With AM05, we obtain for MoTa2CO2 (space group Pm) a DOS within ~0.2 eV of EF of 0.511 states/eV per atom.